At the r²SCAN with HSE06 band edges level, the point defect Tiᵢ in zinc-blende gallium monophosphide (remark: a lower state may be missing; less sure for a partly filled d or f shell) shows a charge-state transition level (2+/+) referenced to the VBM of 0.60 eV, a charge-state transition level (2+/+) under the CBM of 1.66 eV, a charge-state transition level (+/0) referenced to the VBM of 1.93 eV and a charge-state transition level (+/0) under the CBM of 0.33 eV.
At the HSE06 level, the point defect Sc_C in cubic diamond (carbon) (energetically preferred configuration in each charge state) shows a charge-state transition level (0/−) referenced to the VBM of 2.05 eV, a dε(0/-1)/dP, referenced to the VBM of 5 meV/GPa and a pressure coefficient of EC − ε(0/-1) of 0 meV/GPa.
According to dielectric-dependent range-separated hybrid r²SCAN, Ta substituting for W adjacent to V_Se in free-standing monolayer 2H-WSe₂ (remark: depends on the cell's size; a charge is only barely stable; such values missed their lab check) has a charge-state transition level (+/0) referenced to the VBM of 0.03 eV, a charge-state transition level (+/0) under the CBM of 2.55 eV and a charge-state transition energy E(+1/0) on the absolute vacuum scale of -5.74 eV.
According to HSE06, the point defect As_O in β-gallium sesquioxide (4i Wyckoff site, 3 Ga neighbours, mean distance 1.87 Å) (remark: the host's gap may be too narrow; not checked against measurements) has a charge-state transition level (+/−) referenced to the VBM of 3.68 eV and a charge-state transition level (+/−) under the CBM of 0.55 eV.
At the HSE06 + a hydrogenic model with r²SCAN's band mass level, the point defect P_Cd in hexagonal cadmium(II) selenide (remark: spin-orbit coupling matters here, and is left out) shows a charge-state transition level (+/0) referenced to the VBM of 1.57 eV and a charge-state transition level (+/0) under the CBM of 0.02 eV.
At the dielectric-dependent range-separated hybrid r²SCAN level, free-standing 2H-MoS2 monolayer with Re at the S site (remark: such values missed their lab check) shows a charge-state transition level (+/0) referenced to the VBM of 0.42 eV, a charge-state transition level (+/0) under the CBM of 2.33 eV and a charge-state transition energy E(+1/0) on the absolute vacuum scale of -6.24 eV.
According to HSE06, the point defect Ag_Ga in indium gallium zinc oxide (InGaZnO₄) in No. 10 (cation-ordered structure, total magnetic moment 1 μB for q = +1 and 0 μB for q = 0) has a charge-state transition level (+/0) referenced to the VBM of 0.29 eV and a charge-state transition level (+/0) under the CBM of 2.73 eV.
According to HISS, the point defect Nᵢ in alpha-quartz silicon(IV) oxide in No. 154 (total magnetic moment 1 μB for q = 0 and 0 μB for q = -1) (remark: this method missed its lab check) has a charge-state transition level (0/−) referenced to the VBM of 5.63 eV and a charge-state transition level (0/−) under the CBM of 3.35 eV.